Calculated properties

With r2SCAN+rVV10, we obtain for the ligand transfer F* + CCl4 → Cl* + CFCl3, which hands Cl to a top Al atom (originally bonded to 2 O and 2 F) on α-Al₂O₃(0001) slab with a fluorinated surface holding 10.2 F per nm² (lateral cell area of 1.37 nm²) (remark: this method missed its lab check on barriers; the starting site has a lower form) an E_a from the adsorbed state of 0.37 eV, an E_TS relative to the separated reactants of -0.06 eV, an E_a,rev (from the adsorbed products) of 0.35 eV and an overall energy barrier, desorption included (largest energy rise from any state to any later state) of 0.37 eV.

Calculations on HCOOH(ads) → COOH(ads) + H(ads) on Ru(10-15) with 0.6 nm⁻² of preadsorbed para-cymene (1.69 nm² cell, cymene: p-cymene) with optB88-vdW//rev-vdW-DF2 (remark: the same calculation in rev-vdW-DF2 missed its lab check on clean surfaces' barriers; the search may have missed a lower arrangement of the layer; the clean surface was searched harder than the layer; the clean surface's value is doubtful; the clean surface's cell may differ in width) yield a coverage-induced shift of the transition-state energy from its clean-surface value, both relative to the gas phase of 0.14 eV.

With r2SCAN+rVV10, we obtain for the reaction Si-N + HCl → Si-Cl + H-N of one molecule with one Si-N bond in amorphous-phase Si₂N₂O (one site picked for a low product, d(Si–N) = 1.87 Å, CN(attacked Si) = 1 O + 3 N, CN(leaving N) = 3 Si, ∠Si–N–Si = 89° and 153° to this bond) (remark: this method missed its lab check on reaction energies; a learned potential made the glass) a free energy change of the reaction at 25 °C with every gaseous species at 1 bar of -0.67 eV, a free energy change of the reaction at 400 °C with every gaseous species at 1 bar of -0.06 eV and a free energy change of the reaction at 900 °C with every gaseous species at 1 bar of 0.73 eV.

With G0W0@ωB97X-D3(BJ)//ωB97X-D3(BJ), we obtain for gaseous MnCl(CO)4 (name: tetracarbonylchloromanganese) (remark: not checked against measurements) an IE of occupied level 1, numbered from the top with degenerate levels merged of 9.0 eV, an IE of occupied level 2, numbered from the top with degenerate levels merged of 9.1 eV, an IE of occupied level 3, numbered from the top with degenerate levels merged of 9.2 eV, an IE of occupied level 4, numbered from the top with degenerate levels merged of 10.9 eV, an IE of occupied level 5, numbered from the top with degenerate levels merged of 11.0 eV and an IE of occupied level 6, numbered from the top with degenerate levels merged of 11.8 eV.

With PBEsol on r2SCAN geometries, we obtain for vacancy-mediated migration of Zr in Ti₂AlC (space group #194) (substitutional on the Al site, paired with V_Al) (remark: the same calculation in r2SCAN missed its lab check; an upper bound; diffusion in real samples may be far faster) a diffusion activation energy at the equilibrium vacancy concentration, bulk Al reference of 3.88 eV.

Calculations on the reaction HfCp2* → Hf(Cp)* + (Cp)* on Hf/N-terminated HfN(100) with RPBE//rev-vdW-DF2 (remark: this method puts whole depositions too far uphill) yield a reaction energy at infinite separation of the adsorbed species of -0.15 eV.

Calculations on the reaction 1/2 [RhCl(CO)2]2(g) + 1/3 NH3(g) → Rh(s) + 2 CO(g) + 1/6 N2(g) + HCl(g) with ωB97M(2) with measured sublimation enthalpies (remark: the same calculation in ωB97M-V missed its lab check) yield an enthalpy of reaction at 298 K of 1.32 eV.

Calculations on an O atom (bonded to 3 Ga; 2.90 Å from the defect) at interstitial H (charge -1; as H on metal; nearest metals Ga at 1.6 Å, Ga at 2.0 Å, Ga at 3.1 Å, Ga at 3.6 Å and Ga at 3.6 Å) in Ga₂O₃ with an amorphous structure with r²SCAN (remark: not checked against measurements; a learned potential made the glass; usually not the lowest form at this charge; without the cell's charged background, about 0.2 eV higher per unit of positive charge; with the core hole its sign may differ) yield an O 1s binding energy shift in the initial-state approximation, relative to the O mean in the pristine film of 0.03 eV and an initial-state O 1s core-level binding energy shift relative to the same atom in the defect-free structure of -0.40 eV.

Calculations on thermal ALD of NiAl on Al-terminated NiAl(100) from Ni(CH2CHCH2)Cp, then Al(CH3CH(CH2)CH3)3 (doses: 10 Pa for 2 s then 100 Pa for 10 s, with 5 s purges) with a mean-field microkinetic model on RPBE//rev-vdW-DF2 (worse than guessing on published processes) (remark: this model missed its lab check; growth from the precursor alone may be false; the precursor already loosens a ligand as it lands; the model has no sink for the precursor's carbon, so any that stays limits growth; no growth of NiAl, with solid C favoured; that may be false, as this functional puts deposition too far uphill; the co-reactant alone keeps depositing its own metal; not yet steady) yield a net Al growth per cycle at 400 °C of 0.038 atoms/nm² and a net Ni growth per cycle at 400 °C of 0.037 atoms/nm².

With HSE06, we obtain for a pair made of a Ga monovacancy and Si at the Ga position (V_Ga–Si_Ga) in wurtzite GaN (space group #186) (lowest-energy configuration for each charge state) (remark: the spin is unsure; not checked against measurements) a ΔE^f (q = 0, hydrostatic, ΔV/V_0 = -1.5%) of -55 meV, a ΔE^f (q = 0, hydrostatic, ΔV/V_0 = +1.5%) of 37 meV, a strain-induced shift in formation energy under -2% in-plane biaxial strain on (001), charge state q = 0 of -138 meV, a strain-induced shift in formation energy under +2% in-plane biaxial strain on (001), charge state q = 0 of 2 meV, an E_form(ε = -1%) − E_form(ε = 0), uniaxial σ ∥ [100], q = 0, lowest-energy orientation of -37 meV and an E_form(ε = +1%) − E_form(ε = 0), uniaxial σ ∥ [100], q = 0, lowest-energy orientation of -25 meV.

Calculations on near-surface O diffusion into the Si-terminated PtSi(011) slab (cell axes with b < a < c, weakest-bound atom of 5.1 O/nm² adsorbed (4 per cell), the other adatoms kept on the surface, from the most stable surface site into the most stable site within the top 2.37 Å) with rev-vdW-DF2 (remark: not checked against measurements; the layer reconstructs the surface, and other reconstructions may be lower; a whole plane shifted sideways, so it may depend on the slab's size; rough, as the saddle is mainly a motion of other atoms; the saddle leads to a state with a displaced host atom) yield an attempt frequency ν_0 (T = 300 °C) of 5.8e+12 s⁻¹.

Calculations on Ga at the Zr position (Ga_Zr) in m-ZrO₂ (charge +2, spin 3/2, about C1 symmetry, nucleus: O with 1 Ga at 1.92 Å and 3 Zr at 2.22 to 2.47 Å, 3.25 Å from the atom with the most spin) with HSE06 (remark: a lower, rearranged state exists) yield a site-projected net spin of p character (PAW sphere) of 0.044 electrons.

With ωB97X-D3(BJ), we obtain for gaseous CH3Si(CH3)2SiHF2 a magnitude of the dipole moment of 2.84 D.

With r2SCAN on HSE06 geometries, we obtain for a pair made of a N monovacancy and Sc at the Al position (V_N–Sc_Al) in 2H-AlN (charge 0, spin 1/2, about Cs symmetry, nucleus: Sc with 4 N at 2.08 to 2.88 Å, part of the defect and with the most spin) (remark: not checked against measurements) a ⁴⁵Sc quadrupolar coupling constant C_Q of 26.4 MHz.

With r²SCAN, we obtain for an O atom (neighbours Ga at 1.85 Å (which has 5 O), In at 2.10 Å (4 O), In at 2.11 Å (5 O); 2.75 Å from the defect) at an O vacancy holding one H (charge 0; as H on metal; the missing O was bonded to 2 In and 1 Ga; nearest metals In at 1.7 Å, In at 2.1 Å, Ga at 2.9 Å, Zn at 3.0 Å and Ga at 3.1 Å) in amorphous InGaZnO4 of low density (5.53 g/cm³) (remark: not checked against measurements; a learned potential made the glass; it may ionize in a larger cell; this form is never the stable one in HSE06) a ¹⁷O Fermi contact term of -49.0 MHz, a principal ¹⁷O hyperfine coupling constant of smallest magnitude of -38.4 MHz, an intermediate-magnitude ¹⁷O A-tensor principal component of -38.5 MHz and an oxygen-17 principal hyperfine parameter A of largest magnitude of -70.2 MHz.

Calculations on an O vacancy near the interface of SiO₂ on a Si₀.₅Ge₀.₅(001) layer strained to the Si lattice (5.7 Å into the amorphous SiO2 from interface 1, total charge 0, reaction: Si-Si + a free H atom → Si• + H-Si, or a bridge of H) with r²SCAN (remark: one path at one site in one model; not checked against measurements) yield an activation energy for the reverse reaction, E_a,r of 1.71 eV.

Calculations on defective anatase TiO₂ (16 f.u. cell, 4 Ti → V, 1 Ti vacancy) (fully optimized lattice, most stable atomic arrangement found) with LDA (remark: the same calculation in r2SCAN+rVV10 missed its lab check; these methods wrongly put other TiO2 phases below rutile) yield a relative phase energy E − E(rutile) of -42.2 meV per formula unit.

With r²SCAN, we obtain for an O atom (bonded to 2 In and 2 Ga; 3.84 Å from the defect) at interstitial H (charge -1; as H on metal; nearest metals Ga at 1.7 Å, Ga at 2.0 Å, In at 3.1 Å, In at 3.1 Å and In at 3.3 Å) in a-In-Ga-O (cation ratio In:Ga = 1:1) (remark: not checked against measurements; a learned potential made the glass; usually not the lowest form at this charge; without the cell's charged background, about 0.2 eV higher per unit of positive charge; with the core hole its sign may differ) an O 1s binding energy shift in the initial-state approximation, relative to the O mean in the pristine film of -0.30 eV and an initial-state O 1s core-level binding energy shift relative to the same atom in the defect-free structure of -0.23 eV.

With DD-PBE0 on HSE06 geometries, we obtain for Be at the Si position (Be_Si) in 4H-SiC (space group #186) (4H polytype, charge 0, spin 1, on the hexagonal site of Si, about Cs symmetry, nucleus: Be with 3 C at 1.77 to 2.06 Å, part of the defect, 2.06 Å from the atom with the most spin) an isotropic hyperfine coupling constant for ⁹Be of 3.44 MHz, a ⁹Be anisotropic hyperfine parameter b (A∥ = a + 2b) of 0.75 MHz, a ⁹Be quadrupole coupling constant of -1.29 MHz and a spin-up minus spin-down electron count in the atom's Voronoi cell of 0.117 electrons.

Calculations on a pair made of Al at the Sn position and Al at the Sn position (Al_Sn–Al_Sn) in rutile SnO₂ (space group #136) (charge -1, spin 1/2, about Cs symmetry, nucleus: Sn with 6 O at 2.06 to 2.09 Å, 4.67 Å from the atom with the most spin) with HSE06 yield a spin-up minus spin-down electron count in the atom's Voronoi cell of -0.001 electrons.

With r2SCAN+rVV10, we obtain for a surface Si atom (bonded to 4 Ti and 2 Si, and to 2 C and Co of the adsorbate; level with the adsorbate-free surface's top heavy atom) beside intact adsorbed dicobalt hexacarbonyl tert-butylacetylene on clean (001) face of TiSi₂ in the C54 structure (coverage = 0.64/nm2) (remark: the thin slab distorts; the surface is metastable, as it has a lower form; partly dissociated, with a bond stretched by over 18%) a Si–Co bond length to the adsorbate of 2.35 Å.

Calculations on an intact Hf–O bond near the interface of non-crystalline HfO₂ on a monolayer of WS₂ (2.2 Å into the amorphous HfO2 from interface 1, total charge 0, reaction: Hf-O + HF → Hf-F + H-O) with HSE06+D3(BJ) (remark: one path at one site in one model; the start was held apart, and is no minimum; not checked against measurements) yield an E_IS relative to neutral site + HF(g) of 0.26 eV.

Calculations on GaMe3 adsorbed on Ge(100)-(2×1), with one SH and one H on each dimer, and every SH on the same side of the row (coverage 0.78 per nm², intact) with r2SCAN+rVV10 (remark: at best metastable, as a reacted form is lower in r2SCAN+rVV10) yield a total Bader charge summed over the adsorbate atoms, net of nuclear charge of -0.09 e and a ΔE_vac on adsorption of 0.27 eV.

With DD-RSH-CAM, we obtain for Cr in an interstitial position (Crᵢ) in cubic Dy₂O₃ (remark: a lower state may be missing; this method missed its lab check on levels) a zero-phonon line for hole capture in charge state +2 of 3.66 eV, a lattice reorganization energy λ (h⁺ capture, initial q = +2) of 1.87 eV, a ⟨ħω⟩ (h⁺ capture, initial q = +2) of 52 meV, a lower bound on the electron–phonon coupling strength (Huang–Rhys S) for hole capture at defect charge +2 of 35.7, a crossing-point barrier for nonradiative multiphonon hole capture by the center in charge state +2 of 0.42 eV and a PL band maximum ħω_max for radiative capture of a VBM hole in charge state +2 of 1.78 eV.